DFT results

Crystal & Symmetry & System & Theory & Result \\
\hline
Mo2CoIr5 & Amm2 & - & r²SCAN & average net Bader charge per Mo atom 1.15 e; average net Bader charge per Co atom 0.29 e; average net Bader charge per Ir atom -0.52 e \\
C4H12N2O9SU & C2/m & - & r²SCAN+rVV10 & uranium 5f occupation number per atom 2.6; uranium 5f band centre (filled states only, valence band top at zero) -1.52 eV; carbon 2p occupation number per atom 3.1; carbon 2p band centre (filled states only, valence band top at zero) -3.81 eV; oxygen 2p occupation number per atom 4.6; oxygen 2p band centre (filled states only, valence band top at zero) -2.62 eV \\
Ba4La2RuSbO12 & C2/m & antimony-121 Mössbauer spectra & r²SCAN & isomer shift (IS) at the Sb site relative to InSb 8.09 mm/s; quadrupole coupling eQV_zz at the Sb site -0.15 mm/s; main component Vzz of the EFG tensor at Sb 0.34 ×10²¹ V/m²; EFG asymmetry (Sb) 0.96 \\
NpTaO6 & C2/m & - & r²SCAN & splitting between the lowest and second-lowest conduction bands 0.35 eV; mh 2.8 m0; valence-band density-of-states effective mass 5.9 m0; hole effective density of states (Nv) at 300 K 3.6e+20 per cm³; splitting of the top two valence bands 0.11 eV \\